Simulation summary

Lu2Si3O9 (P63/mcm) was studied in MACE-MPA-0 (machine-learned potential), where its lowest zone-center optical phonon frequency (negative if imaginary) equals 55.95 1/cm.

Within GW (G₀W₀@PBE), InGaAlAs3 (P3m1) is found to have a theoretical band-gap energy of 0.61 eV.

Within MACE-MPA-0 (machine-learned potential), SnHg2Se2Te (Immm) is found to have an isotropic shear modulus μ (Hill approximation) of 13.82 GPa, a Young's modulus (Voigt–Reuss–Hill average) of 37.82 GPa, an isotropic Poisson ratio (VRH) of 0.368, a polycrystalline longitudinal elastic wave velocity vl of 2.830 km s⁻¹, a polycrystalline transverse sound velocity of 1.294 km s⁻¹ and a θD from elastic constants of 144.7 K.

Ba3HfPb2O9 (P4/mmm) was studied in r2SCAN meta-GGA, where its theoretical density equals 8.295 g/cm3, its mean nearest-neighbour distance equals 2.282 Å, its lattice parameter along the a axis equals 4.248 Å, its unit cell dimension c equals 12.74 Å and its average nearest-neighbor distance at the 6-coordinate Pb site equals 2.138 Å.

A 2D slab of BiSb3Se3Te3 was studied in GGA-PBEsol, where its lattice parameter along the a axis equals 4.146 Å, its b-axis length equals 7.182 Å, its mean nearest-neighbour distance equals 2.858 Å, its thickness d from the bottommost to the topmost atom equals 7.349 Å, its shortest Se nearest-neighbour distance equals 2.707 Å and its longest Se–X distance (X = first-shell neighbor) equals 2.885 Å.

Within LAK, wurtzite InN (P63mc) (+1.5% biaxial strain in the (0001) plane, other dimensions held) is found to have an energy relative to the unstrained structure of 6.555 meV/atom and a half-trace of the in-plane stress tensor (compression negative) of 4.407 GPa.

Within GFN1-xTB (tight binding), a 2D slab of TiSe2 (-1.5% in-plane biaxial strain) is found to have a lowest zone-center optical phonon frequency (negative if imaginary) of 144.7 1/cm.

Within DFT-LDA, W2Mo2SeTe7 (Pm) (+2% biaxial strain in the (001) plane) is found to have a density of electronic states g(E) within roughly 0.4 eV on either side of the Fermi level of 0.358 states/eV per atom.

Al2PBi (R3m) was studied in RPBE (remark: doubtful: it includes the strain energy of another functional's geometry), where its formation energy from the elements equals -0.13 eV atom⁻¹.

A sheet of WReS4 (-1% uniaxial strain in its plane, at right angles to a shortest lattice vector) was studied in DFT-LDA, where its lattice parameter along the a axis equals 3.074 Å, its b-axis length equals 5.359 Å, its mean nearest-neighbour distance equals 2.365 Å, its thickness d from the bottommost to the topmost atom equals 3.286 Å, its shortest S nearest-neighbour distance equals 2.347 Å and its longest S–X distance (X = first-shell neighbor) equals 2.415 Å.

HgPbSTe (P3m1) was studied in MACE-MPA-0 (machine-learned potential) (remark: without LO-TO splitting), where its highest-frequency Γ mode without LO–TO splitting equals 192 1/cm.

Ni2Cu3Al5 (P4/mmm) was studied in SevenNet-l3i5 (machine-learned potential) (remark: doubtful: it relaxed to a cell whose proportions differ from the given one's by over 8%), where its formation energy from the elements equals -0.41 eV atom⁻¹.

Within WC, GaP (P63mc) (fixed GaAs cell) is found to have a lowest zone-center optical phonon frequency (negative if imaginary) of 80.70 1/cm.

Within r2SCAN meta-GGA, Ga3P2As (Imm2) is found to have a theoretical band-gap energy of 1.75 eV.

Within GGA-PBE, Li2TaNbO6 (R3) (at 7.5 GPa) (remark: doubtful) is found to have an effective mass of electrons of 3.49 mₑ.

Within r2SCAN meta-GGA, Au (pressurized to 2 GPa) is found to have a density of electronic states g(E) within roughly 0.2 eV on either side of the Fermi level of 0.267 states/eV per atom and an average electron speed at the Fermi level of 14.22 10⁵ m/s.